Simulation summary

Within PBEsol, InAlNSb (P21/m) is found to have a mean distance from the N site to its 5 nearest neighbours of 2.080 Å.